Computed values

We ran DFT-PBEsol on the (110) surface of FeCoO2 (space group P4/mmm) (4.2 Å film) (remark: not the ground state; doubtful) and found that its DOS near EF (about ±0.2 eV) is 0.699 states/eV per atom.
We ran DFT-PBE on the (010) surface of TiNbGe2 (space group Cmmm) (7.0 Å film) (remark: doubtful: it includes the strain energy of another functional's geometry) and found that its E_surf is 1.13 J m⁻².
When the (110) face of TiReFeCo (space group P4mm) (8.3 Å film) is calculated with DFT-PBEsol (remark: doubtful: it includes the strain energy of another functional's geometry), the E_surf is 2.54 J m⁻².
We ran PBE+D3 on a sheet of In2TeSe (space group R3m) (3 layers) (remark: doubtful) and found that its ionization potential is 4.29 eV.